Simulation summary

compound & space group & method & average volume per atom [Å³ per atom] \\
\hline
Pd2Sc3 & P4/mbm, No. 127 & GGA-PBEsol & 19.2 \\
W3Re2Ta2 & Cm, No. 8 & HSE & 16.0 \\